InCoSb (space group F-43m) by WC → near-Fermi-level density of states (DOS, window half-width ≈ 0.2 eV) 0.651 states/eV per atom, average electron speed at the Fermi level 4.887 10⁵ m/s
tetragonal CdPb<sub>4</sub>S<sub>3</sub>Se<sub>2</sub> (space group I4/mmm, #139), on the lattice of MgPb4S3Se2 by HSE06 hybrid DFT → calculated energy band gap 1.23 eV
orthorhombic WIrO<sub>4</sub> (space group Cmmm, #65) by r2SCAN meta-GGA → near-Fermi-level density of states (DOS, window half-width ≈ 0.2 eV) 0.234 states/eV per atom
rhombohedral V<sub>6</sub>AgSe<sub>8</sub> (space group R-3, #148) by GGA-PBEsol (remark: without LO-TO splitting) → maximum zone-center phonon frequency (no LO-TO splitting) 356 cm-1
trigonal SnMg<sub>5</sub>Se<sub>4</sub>Te<sub>2</sub> (space group P3m1, #156) by rSCAN (remark: doubtful: it includes the strain energy of another functional's geometry) → ΔH<sub>f</sub> -1.09 eV/atom
SmSeF (space group P4/nmm), on the lattice of SmSF by vdW-DF2 → near-Fermi-level density of states (DOS, window half-width ≈ 0.2 eV) 1.932 states/eV per atom, spin polarization P close to the Fermi level 92.75 %, maximum spin magnetic moment on a single atom 5.113 μB
orthorhombic ordered ZnSe<sub>0.25</sub>Te<sub>0.75</sub> (space group Cmmm, #65) by PET-MAD-S 1.6 (machine-learned potential) → softest optical mode frequency at q = 0 (negative if unstable) -66.56 cm-1
monoclinic Ti<sub>3</sub>TaMn<sub>4</sub> (space group C2/m, #12) by GGA-PBEsol → near-Fermi-level density of states (DOS, window half-width ≈ 0.4 eV) 1.049 states/eV per atom, polycrystalline shear modulus in the Voigt-Reuss-Hill approximation 90.43 GPa, VRH Young's modulus 237.8 GPa, frequency of the highest optical mode at Γ in the computed cell 304.6 cm-1, energy per atom referenced to the Pmmm atomic arrangement -2.548 meV per atom, VRH Poisson's ratio 0.315
monoclinic CoCu<sub>2</sub>Al<sub>4</sub> (space group C2/m, #12), +3% biaxial strain in the (001) plane, other dimensions held by GGA-PBEsol → near-Fermi-level density of states (DOS, window half-width ≈ 0.2 eV) 0.552 states/eV per atom, strain energy 20.32 meV per atom, average in-plane normal stress (+ tensile, − compressive) 7.454 GPa
triclinic C<sub>20</sub>H<sub>20</sub>F<sub>6</sub>O<sub>4</sub>PS<sub>12</sub> (space group P-1, #2), at 0.5 GPa by HSE06+D3(BJ) → near-Fermi-level density of states (DOS, window half-width ≈ 0.4 eV) 0.059 states/eV per atom
orthorhombic Y<sub>4</sub>CuAuZn<sub>2</sub> (space group Pmm2, #25), on the lattice of Y4CdAuZn2 by r2SCAN meta-GGA → near-Fermi-level density of states (DOS, window half-width ≈ 0.2 eV) 0.656 states/eV per atom
hexagonal U<sub>3</sub>Os<sub>2</sub>NiAl<sub>3</sub> (space group P-62m, #189) by GGA-PBEsol → ρ<sub>calc</sub> 12.98 g/cc, mean nearest-neighbour (NN) spacing 2.660 Å, lattice constant a 6.833 Å, cell length c 3.904 Å, ⟨d<sub>NN</sub>⟩ (Os site, 9-fold coordination) 2.784 Å
triclinic C<sub>2</sub>H<sub>8</sub>ClNOGe (space group P-1, #2), at 1.5 GPa by r2SCAN+D3(BJ) → V/N 9.7 Å3/atom
C18H10Cl2O2Se2 (space group P-1), at 2 GPa by HSE06+D3 → V/N 10.5 Å3/atom
tetragonal Ba<sub>5</sub>AuZn<sub>4</sub> (space group P4/mmm, #123), +1.5% uniaxial strain along [100] by r2SCAN meta-GGA (remark: doubtful) → strain energy 1.006 meV per atom
monoclinic ordered Hf<sub>0.25</sub>Zr<sub>0.75</sub>N (space group C2/m, #12), -0.75% uniaxial strain along [100] by SevenNet-l3i5 (machine-learned potential) → strain energy 0.542 meV per atom, uniaxial stress σ (positive in tension) -1.911 GPa
rhombohedral Ti<sub>2</sub>SbBi (space group R-3m, #166) by r2SCAN meta-GGA → bulk modulus B 87 GPa
L12 TaIr<sub>3</sub> by rev-vdW-DF2 → near-Fermi-level density of states (DOS, window half-width ≈ 0.2 eV) 0.366 states/eV per atom, average electron speed at the Fermi level 6.053 10⁵ m/s
Na2CdMnCl6 (space group R3) by HSE06 hybrid DFT → maximum spin magnetic moment on a single atom 4.560 μB
rhombohedral Zr<sub>3</sub>TaMo<sub>8</sub> (space group R3m, #160) by OFR2 → near-Fermi-level density of states (DOS, window half-width ≈ 0.4 eV) 0.631 states/eV per atom
Hf3Pt2NiSi3 (space group P3m1) by DD-RSH-CAM → calculated min. direct gap 1.652 eV
orthorhombic LaYMn<sub>4</sub>Si<sub>4</sub> (space group Cmmm, #65) by PBEsol+DMFT → maximum long-time d-shell magnetic moment in the paramagnetic phase 2.215 μB, maximum short-time (τ = 0) d-shell moment 2.793 μB
orthorhombic TiCr<sub>2</sub>NbO<sub>8</sub> (space group C222, #21) by r2SCAN+SOC → net magnetization 0.42 Bohr magnetons per atom
Ba2PbTiO6 (space group Fm-3m), +3% biaxial strain in the (001) plane, other dimensions held by GGA-PBEsol (remark: doubtful) → directional harmonic mean hole mass ⟨1/m<sub>h</sub>*⟩⁻¹ 1.239 m_e